Calculated properties

Compound  Space group  Functional  Result
TiRu2O6  Pnnm  r2SCAN+U  modulus of rigidity 105 GPa; Young's modulus (Y) 277 GPa
rhombohedral CoNbF6  R-3  r2SCAN+U+rVV10  modulus of rigidity 21 GPa; Young's modulus (Y) 52 GPa
rhombohedral Rb4MnCl6  R-3c  r2SCAN+U+rVV10  modulus of rigidity 12 GPa; Young's modulus (Y) 29 GPa
CuMnO2  C2/m  r2SCAN+U+rVV10  modulus of rigidity 43.1 GPa; Young's modulus (Y) 117 GPa
rhombohedral Sb2Po2Se  R-3m  r2SCAN+rVV10  modulus of rigidity 20 GPa; Young's modulus (Y) 50 GPa
tetragonal FePd6AlB  P4  r²SCAN  modulus of rigidity 46 GPa; Young's modulus (Y) 127 GPa
tetragonal Li2FeCrO4  I-4m2  r2SCAN+U  modulus of rigidity 106 GPa; Young's modulus (Y) 257 GPa
monoclinic Sr7Cu4Tc6O21  C2/m  r2SCAN+U  modulus of rigidity 67 GPa; Young's modulus (Y) 174 GPa
monoclinic Mg2ZrB4O10  Pc  r²SCAN  modulus of rigidity 128 GPa; Young's modulus (Y) 314 GPa
cubic Cu6ZnO8  Fm-3m  r²SCAN  modulus of rigidity 36 GPa; Young's modulus (Y) 99 GPa
triclinic Mg6ZnFe17O31N  P1  r²SCAN  modulus of rigidity 80 GPa
tetragonal VI3  P42/m  r2SCAN+U+rVV10  modulus of rigidity 7 GPa; Young's modulus (Y) 18 GPa
Co3Ni4Pt  Pmmm  r²SCAN  modulus of rigidity 93 GPa; Young's modulus (Y) 245 GPa
monoclinic MnOs2O6  C2/m  r²SCAN  modulus of rigidity 121 GPa; Young's modulus (Y) 285 GPa
Zr6MnRu3Al2O2  P4mm  r²SCAN  modulus of rigidity 81 GPa; Young's modulus (Y) 209 GPa
tetragonal BaCdOS  I-4m2  r²SCAN  modulus of rigidity 33 GPa; Young's modulus (Y) 84 GPa
orthorhombic MnSeO3  Pnma  r2SCAN+U  modulus of rigidity 43 GPa; Young's modulus (Y) 111 GPa
orthorhombic CoAl4  Cmmm  r²SCAN  modulus of rigidity 76 GPa; Young's modulus (Y) 188 GPa
ilmenite-type CoMnO3  -  r2SCAN+U  modulus of rigidity 86 GPa; Young's modulus (Y) 226 GPa
Y2MnMoO6  P21/c  r2SCAN+U  modulus of rigidity 62 GPa; Young's modulus (Y) 166 GPa
cubic FeRu  Pm-3m  r²SCAN  modulus of rigidity 109 GPa; Young's modulus (Y) 281 GPa
TiFeAs  Pnma  r²SCAN  modulus of rigidity 78 GPa; Young's modulus (Y) 200 GPa
rhombohedral Zr8CoPd8Pb7Bi  R3m  r²SCAN  modulus of rigidity 47 GPa; Young's modulus (Y) 125 GPa
tetragonal Hf3Fe6H8  I41/a  GGA-PBEsol  modulus of rigidity 50 GPa; Young's modulus (Y) 135 GPa
CoNi2  Pnma  r²SCAN  modulus of rigidity 86 GPa; Young's modulus (Y) 229 GPa
rhombohedral LuScVFe3  R3m  r²SCAN  modulus of rigidity 61 GPa; Young's modulus (Y) 150 GPa
triclinic K4PbO3(O2)  P-1  r²SCAN  modulus of rigidity 14 GPa; Young's modulus (Y) 38 GPa
α-SnO  -  r2SCAN+rVV10  modulus of rigidity 30 GPa; Young's modulus (Y) 74 GPa
tetragonal Mg7Ni2Mn7O16  P-42m  r2SCAN+U  modulus of rigidity 96 GPa; Young's modulus (Y) 241 GPa
monoclinic FeTiO3  Cc  r2SCAN+U  modulus of rigidity 73 GPa; Young's modulus (Y) 192 GPa
orthorhombic Pt3HgCd2  Cmcm  r²SCAN  modulus of rigidity 48 GPa; Young's modulus (Y) 131 GPa
SiP2O7  C2/c  r²SCAN  modulus of rigidity 105 GPa; Young's modulus (Y) 260 GPa